{"compound": "BaCdPF(100) slab", "space_group": "P4/nmm", "system": "8.7 Å thick layer", "method": "r²SCAN+D3(BJ)", "electron affinity [eV]": 2.27}
{"compound": "TiPtSe₂Te₂", "space_group": "Cm", "system": "two-dimensional crystal, 2-layer", "method": "r²SCAN+D3(BJ)", "remark": "doubtful", "electron affinity [eV]": 4.71}
{"compound": "wurtzite MgSe(11-20) slab", "system": "6.3 Å thick layer", "method": "HSE06@PBE", "electron affinity [eV]": 2.96}
{"compound": "BiSbSeTe₂", "space_group": "C2/m", "system": "two-dimensional crystal, 3-layer", "method": "PBE0@PBE", "electron affinity [eV]": 4.24}
{"compound": "Sr₂Bi(100) slab", "space_group": "I4/mmm", "system": "5.0 Å thick layer", "method": "PBEsol", "electron affinity [eV]": 2.21}
{"compound": "MgCdSTe(11-20) slab", "space_group": "R3m", "system": "8.6 Å thick layer", "method": "r2SCAN", "electron affinity [eV]": 3.73}
{"compound": "Pb4SnS5", "space_group": "R-3m", "system": "(11-20) surface, 4.2 Å film", "method": "PBE", "electron affinity [eV]": 3.12}
{"compound": "InAlN2", "space_group": "P3m1", "system": "(11-20) surface, 8.3 Å film", "method": "PBE+D3", "electron affinity [eV]": 4.33}